DFT results

Pb₃HfZr₂O₉ [P3m1, No. 156], bismuth substituting for lead (site 3 of 3), sublattice concentration 1/9; r2SCAN; computed largest eigenvalue gap in the neighborhood of the Fermi level: 3.439 eV; computed electronic gap between occupied and empty levels: 0.000 eV
ScZrTi2P2 [I4mm], (100) surface, 7.3 Å film; N12; density of states within about 0.2 eV of the Fermi energy: 1.098 states/eV per atom
LaTlSSe [R3m, No. 160]; rMS-RPBEl; electron effective mass m*: 0.89 m0
CaScNi2Al4 [Amm2]; PET-OMat-S (machine-learned potential); bulk modulus: 82 GPa